Computed values

* tetragonal BaY2PdO5 [P4/mbm, #127], hole carriers: r²SCAN+SOC absolute Seebeck coefficient S(T = 600 K) at doping level N = 1e+18 cm⁻³ 831 μV K⁻¹, absolute Seebeck coefficient S(T = 600 K) at doping level N = 1e+19 cm⁻³ 633 μV K⁻¹, absolute Seebeck coefficient S(T = 600 K) at doping level N = 1e+20 cm⁻³ 434 μV K⁻¹, absolute Seebeck coefficient S(T = 600 K) at doping level N = 1e+21 cm⁻³ 238 μV K⁻¹
* Pb4TiO6 [Cc], holes: r²SCAN+SOC absolute Seebeck coefficient S(T = 600 K) at doping level N = 1e+18 cm⁻³ 728 μV K⁻¹, absolute Seebeck coefficient S(T = 600 K) at doping level N = 1e+19 cm⁻³ 530 μV K⁻¹, absolute Seebeck coefficient S(T = 600 K) at doping level N = 1e+20 cm⁻³ 331 μV K⁻¹, absolute Seebeck coefficient S(T = 600 K) at doping level N = 1e+21 cm⁻³ 130 μV K⁻¹